## TaCoB2 (space group Pnma)
DFT (PBE) results
cell volume per atom: 9.6 Å3/atom